DFT results

| Formula | Space group | Case | Method | Remark | Result |
|---|---|---|---|---|---|
| substitutional W on Mo sites at the (112)[1-10] symmetric tilt grain boundary of C11b-MoSi$_2$ | - | solute on the roomiest Mo site, 0.82 nm² of boundary per solute atom | r2SCAN | not checked against measurements | segregation energy relative to a substitutional site in bulk MoSi$_2$ (negative = favorable segregation) -0.02 eV |
| a vacancy of O at the 180° domain wall on (010) in polar orthorhombic (Pca21) HfO2 | - | with the tetragonal pattern kept and the polar layers in register, charge +2, defect at (0.25, 0.75, 0.25) of the non-polar parent's cell, 3-fold O site, one defect per 53 Å² of wall, wall moving with oxygen staying in its cation tetrahedron | LDA on r2SCAN+rVV10 geometries | not checked against measurements | DW migration barrier, defect-free, same wall area 0.191 eV |
| regular Si-Si bond near the Si(001)/SiO$_2$ interface (nitrided SiO$_2$) | - | 1.2 Å into the Si from interface 1, total charge 0, reaction: Si-Si + HCl → Si-Cl + H-Si | HSE06 | one path at one site in one model; a route with other bond changes is lower; more than one step, with one saddle converged; not checked against measurements | E$_{TS}$ − E(site⁰) − E(HCl, gas) 1.85 eV |
| amorphous SiO$_2$ surface with an OH density of 4.1 nm⁻² | - | reaction [C2H2N3]* + Ru(EtCp)2 → EtCp* + [C2H2N3]Ru(EtCp) (Ru(EtCp)2 = bis(ethylcyclopentadienyl)ruthenium) at a full inhibitor layer of 1,2,4-triazole (bound by triazole + OH* → C2H2N3* + H2O; 3.4 per nm²), less one molecule per cell,, supercell area of 1.45 nm² | optB88-vdW//r2SCAN+rVV10 | not checked against measurements; one patch of a glass that a learned potential made; the by-product is still bonded; the slab has a lower form | energy of the byproduct-bound intermediate relative to the separated reactants 0.90 eV |
| Al-doped HfO2/SiO2 on Si(001) | - | Si atom (bonded to 4 O at 1.60 to 1.63 Å; 2.4 Å into the amorphous SiO2 from the SiO2/HfO2 interface nearest the channel's upper face) in a stack | r2SCAN ΔSCF on HSE06 geometries | atoms' shifts narrowly missed their lab check; one small model of the interface; the frozen core made Si's shifts 12% too large in test molecules; includes this model's interface dipole | Si 2p core-level shift with respect to the mean binding energy in the silicon interior 3.61 eV |
| gaseous SbH2I | - | name: dihydridoiodoantimony | ωB97M-V//ωB97X-D3(BJ) | - | antimony 5p content of the orbital containing the added electron in the relaxed negative ion 66 %; iodine 5p content of the orbital containing the added electron in the relaxed negative ion 30 %; root-mean-square orbital radius r$_{rms}$ of the excess electron (relaxed anion) 2.5 Å |
| *CH3CH2C(O)CHCHCHC + *O → *CH3CH2C(O)CHCCHC + *OH on Ru(0001) | - | - | harmonic transition-state theory on RPBE//rev-vdW-DF2 | - | log10 of the site-normalized forward rate constant in s⁻¹ at unit coverages, 200 °C -3.8; log10 of the site-normalized forward rate constant in s⁻¹ at unit coverages, 300 °C -0.8; log10 of the site-normalized forward rate constant in s⁻¹ at unit coverages, 400 °C 1.2; log10 of the site-normalized backward rate constant in s⁻¹ at unit coverages, 300 °C 3.0 |
| bare Mo(110) slab | - | reaction Mo(NtBu)2(NMe2)2 → Mo(NtBu)2(NMe2)* + NMe2* (Mo(NtBu)2(NMe2)2 = bis(tert-butylimido)bis(dimethylamido)molybdenum) at a full inhibitor layer of butanethiol (bound by BuSH → C4H9S* + ½ H2; 5.9 per nm²), surface cell area 1.54 nm², p = 10 Pa | transition-state theory on rev-vdW-DF2//r2SCAN+rVV10 | not checked against measurements; a surface atom is drawn up, over an unknown barrier; from a constrained structure, not a true saddle; its electronic state is in doubt; the final products' energy is unknown; the top may be a constrained point on the way into the layer; with estimated vibrations | log10 of the site-normalised net rate (s⁻¹) at 150 °C, parallel reactions not considered -92.6; log10 of the site-normalised net rate (s⁻¹) at 250 °C, parallel reactions not considered -76.1; log10 of the site-normalised net rate (s⁻¹) at 350 °C, parallel reactions not considered -64.9 |
| initially clean Si(100)-p(2×2) with buckled dimers after adsorption of 8.5 Br atoms per nm² | - | cell area 1.18 nm² | r2SCAN+rVV10 | a rebuilt layer, which a real surface needn't reach; from a provisional projection | pre-modification mean ICOHP of the Si-Si back bonds that survive, at surface Si that becomes bonded to 1 added Br -5.62 eV; final-state average ICOHP of the unbroken back bonds to Si of surface Si atoms having 1 added Br neighbors -5.14 eV |
| gas-phase abstraction Ru(C2H5)Cp(CO)2 + H → Ru(C2H4)Cp(CO)2 + H2 | - | - | transition-state theory with Eckart tunneling on PBE0-D3(BJ)//ωB97X-D3(BJ) | not checked against measurements | log₁₀ of the rate coefficient in cm³ molecule⁻¹ s⁻¹ at 100 °C in the high-pressure limit -11.9; log₁₀ of the rate coefficient in cm³ molecule⁻¹ s⁻¹ at 200 °C in the high-pressure limit -11.7; log₁₀ of the rate coefficient in cm³ molecule⁻¹ s⁻¹ at 300 °C in the high-pressure limit -11.5; log₁₀ of the rate coefficient in cm³ molecule⁻¹ s⁻¹ at 400 °C in the high-pressure limit -11.3 |
| amorphous InGaZnO$_4$ cooled from the melt at 270 K/ps | - | O atom (bonded to 3 In and 1 Zn; 3.53 Å from the defect) at interstitial H (charge -1; as a hydroxyl; nearest metals Zn at 2.5 Å, In at 2.5 Å, In at 2.7 Å, Zn at 2.7 Å and Zn at 2.8 Å) | LAK on r2SCAN geometries | such values missed their lab check; a learned potential made the glass; the structure isn't a minimum in HSE06; it may ionize in a larger cell; metals trap two of the electrons, and in HSE06 such forms are almost never as stable as charge +1; includes a lasting rearrangement of the glass | NQCC C_Q for ¹⁷O 2.34 MHz |
| near-interfacial C_i defect in the SiO$_2$-on-4H-SiC(11-20) structure | - | 0.8 Å into the amorphous SiO2 from interface 1, bonded to 1 C + 1 O at charge +2, bonded to 1 C + 1 O + 1 Si at charge 0 | HSE06 | one site in one model; a metastable level; this method missed its lab check; includes rebonding | vertical (+1 → 0) level relative to the valence band maximum of 4H-SiC 3.31 eV; lattice relaxation energy following the vertical +1 → 0 transition 2.69 eV; vertical (0 → +1) level relative to the valence band maximum of 4H-SiC -0.14 eV; lattice relaxation energy following the vertical 0 → +1 transition 0.76 eV; ΔQ (+1/0) 4.7 amu^½ Å |
| AlN(0001) with H$_2$O on one quarter of the topmost Al atoms and OH on all the others | - | band of the bend of OH bonded to Al (mixed with the torsion of OH2 bonded to Al; the higher in wavenumber of 2 such; 5 modes per cell), simulation cell of 1.0 nm² | PBEsol | the slab has an unscreened polarization field | harmonic band position averaged over modes with intensities as weights 946 1/cm |
| amorphous In-Ga-Zn oxide (In:Ga:Zn = 1:1:2) | - | Zn atom (neighbours O at 1.87, 1.90 and 1.96 Å; nearest metal In at 2.80 Å; 2.21 Å from the defect) at an O vacancy holding one H (charge 0; as H on metal; the missing O was bonded to 2 Ga and 1 Zn; nearest metals In at 1.9 Å, Zn at 2.2 Å, Ga at 2.7 Å, In at 3.0 Å and Ga at 3.1 Å) | LAK on r2SCAN geometries | not checked against measurements; a learned potential made the glass; it may ionize in a larger cell; the isotropic part lacks core polarization; this form is never the stable one in HSE06 | isotropic value of the ⁶⁷Zn hyperfine A tensor 48.9 MHz; ⁶⁷Zn hyperfine tensor eigenvalue closest to zero 42.7 MHz; intermediate-magnitude principal component of the zinc-67 hyperfine interaction 44.1 MHz; largest-magnitude principal value of the ⁶⁷Zn hyperfine tensor 60.0 MHz |
| CH$_3$NH$_2$ surface species on a CoSi$_2$(111) slab with silicon termination | - | - | rev-vdW-DF2 | this method missed its lab check on binding energies | ΔG of adsorption at 200 °C and a pressure of 10 Pa, harmonic adsorbate model 0.09 eV; ΔG of adsorption at 300 °C and a pressure of 10 Pa, harmonic adsorbate model 0.34 eV; ΔG of adsorption at 400 °C and a pressure of 10 Pa, harmonic adsorbate model 0.58 eV |
| gas-phase DI channel e⁻ + CFClI$_2$ → 2e⁻ + CFClI⁺ + I | - | - | ωB97M-V//ωB97X-D3(BJ) | - | thermodynamic threshold energy at 0 K 9.62 eV |
| tetragonal (P42/nmc) HfO2 with Zn on 9.38% of the cation sites and compensating vacancies on 4.69% of the O sites | - | stress-free, one quasi-random Hf29Zn3O61 cell | r2SCAN+rVV10 | not checked against measurements; the tetragonal cell is distorted, and is tetragonal only on average | Hill-averaged bulk modulus 218 GPa; arithmetic mean of the Voigt and Reuss shear moduli 90 GPa |
| one Si atom filling a monovacancy 2.2 Å beneath the Ir(111) surface | - | - | BEEF-vdW on rescaled rev-vdW-DF2 geometries | the same calculation in rev-vdW-DF2 missed its lab check on pure metals | Si_Ir defect formation energy with chemical potentials from solid Si and solid Ir -0.69 eV; energy of segregation from the corresponding site 4.4 Å deep to this site (negative if favorable) -0.45 eV |
| oxidation of the Si–Si bond in the silicon cluster model SiH$_2$(OH)–Si(OH)$_3$ by aqueous peracetic acid | - | 3 extra explicit H2O, [etchant] = 1 M, multistep oxidation pathway | r2SCAN-D4/SMD//B3LYP-D4 | this method missed its lab check | largest free energy barrier at 25 °C measured from the reactants or any preceding minimum 61.5 kJ mol⁻¹; log10(k$_{Eyring}$/s⁻¹) per bond at 25 °C with 1 mol/L etchant 2.0 |
| zinc-blende indium(III) arsenide | - | magnesium incorporated on the indium sublattice, charge state -1 | r2SCAN | - | Mg–As distance to the 4 nearest As neighbors 2.60 Å |
| layer of chlorine (7.1 atoms/nm²) sandwiched between two (110) surfaces of C11b-type WSi$_2$ | - | stacking from bottom to top, close-packed rows parallel | r2SCAN | an idealized interface | Bader charge per area on the Cl (positive = electron loss) -4.8 e/nm² |
| cyclo[CH2CH2CH2CH2CHCH] adsorbed on Al-terminated RuAl(100) | - | - | r2SCAN+rVV10//rev-vdW-DF2 | the same calculation in rev-vdW-DF2 missed its lab check | adsorbate binding energy (negative = attractive) -0.68 eV; formation energy ΔE$_f$ with respect to gaseous CH$_4$ and H$_2$ 5.23 eV |
| bare Si$_{0.5}$Ge$_{0.5}$(100) slab with surface dimers buckled in a p(2 × 2) pattern | - | Cl atom (bonded to Si of the surface) of reacted HCl (split into Cl (on Si) and H (on Ge)), surface coverage 0.82 nm⁻² | PBEsol ΔSCF on r2SCAN+rVV10 geometries | one random arrangement of the alloy; other products may be lower | Cl 2p3/2 BE (vs. E$_{vac}$ of the adsorbate-free surface, one-point calibration to experiment) 203.83 eV |
| gas-phase reaction MoH6 → MoH5 + H | - | - | a collision-limit estimate on r2SCAN-D4//PBE0-D3(BJ) | not checked against measurements | log10 of the upper limit to the high-pressure-limit rate constant (s⁻¹) at 200 °C -10.5; log10 of the upper limit to the high-pressure-limit rate constant (s⁻¹) at 300 °C -5.6; log10 of the upper limit to the high-pressure-limit rate constant (s⁻¹) at 400 °C -2.2 |
| non-bridging O bonded to one Hf near the a-HfO$_2$/1L MoS$_2$ interface | - | at a depth of 2.0 Å in amorphous HfO$_2$ from interface 1 | HSE06+D3(BJ) | one site in one model; a metastable level; this method missed its lab check | defect level (0/-1) above E$_V$ of a-HfO$_2$ 1.67 eV; E$_C$ − E$_t$ (0/-1, a-HfO$_2$) 3.88 eV |
| clean Ru(0001) surface versus an a-SiO$_2$ surface with 4.1 OH groups per nm² | - | initial uptake of tricarbonyl(trimethylenemethane)ruthenium after the inhibitor CF3COOH (100 Pa; a full layer wherever it stays), partial pressure of the precursor: 10 Pa | transition-state theory on r2SCAN+rVV10 (no better than guessing on published processes) | this method missed its lab check on sticking probabilities; first steps on ideal surfaces, not a film's selectivity; one patch of a glass that a learned potential made; the reference surface relaxed to a lower form; the slab has a lower form; this approach missed its lab check on selectivity | orders of magnitude by which uptake on Ru(0001) is faster than on SiO$_2$ at 150 °C -30.2 |
| gallium(III) nitride (GaN) | F-43m | Zr_Ga at the (111) intrinsic stacking fault, charge state +1 | HSE06 on r2SCAN geometries | not checked against measurements | dopant segregation energy at the site closest to the fault plane, taken from the side of the polar fault with the lower dopant energy, negative values meaning segregation is favored -0.035 eV; dopant segregation energy at the most favorable site near the fault, taken from the side of the polar fault with the lower dopant energy, negative values meaning segregation is favored -0.104 eV |
| gas-phase dissociative electron attachment e⁻ + GaH2(OtBu) → GaH(OtBu)⁻ + H | - | - | B2GP-PLYP-D3(BJ)//ωB97X-D3(BJ) | not checked against measurements | thermodynamic threshold energy at 0 K 1.83 eV |
| amorphous GaZnO_x (Ga/Zn = 5/1) | - | Ga atom (bonded to 5 O; to 4 O without the defect; 3.09 Å from the defect) at interstitial H (charge +1; as a hydroxyl; nearest metals Ga at 2.3 Å, Ga at 2.4 Å, Ga at 2.5 Å, Ga at 2.5 Å and Ga at 3.1 Å) | HSE06 on r2SCAN geometries | such values missed their lab check; a learned potential made the glass | C_Q (e²qQ/h) of ⁷¹Ga 9.8 MHz |
| hydroxylated m-ZrO$_2$(-111) surface (4.5 bridging OH/nm²) | - | bis(ethylcyclopentadienyl)ruthenium adsorbed on a full inhibitor layer of acetic acid (bound by AcOH + OH* → C2H3O2* + H2O; 4.5 per nm²), supercell area of 1.33 nm² | rev-vdW-DF2//r2SCAN+rVV10 | not checked against measurements | adsorption energy of the intact molecule, negative when bound -0.82 eV |
| gaseous MoF6 | - | name: molybdenum hexafluoride | ωB97M-V//ωB97X-D3(BJ) | - | change in cation energy upon geometry optimization from the neutral structure -1.93 eV; energy change on structural relaxation of the anion after vertical electron attachment -0.51 eV |
| gas-phase reaction [Al(vinyl)3]2 → 2 Al(vinyl)3 | - | - | a collision-limit estimate on ωB97M(2)//PBE0-D3(BJ) | not checked against measurements | log10 of the upper limit to the high-pressure-limit rate constant (s⁻¹) at 200 °C 8.0; log10 of the upper limit to the high-pressure-limit rate constant (s⁻¹) at 300 °C 9.8; log10 of the upper limit to the high-pressure-limit rate constant (s⁻¹) at 400 °C 11.0 |